First-principles data

Compound	Space group	Theory	Formation energy [eV per atom]
LiPt	No. 187	MACE-MPA-0 (machine-learned potential)	-0.62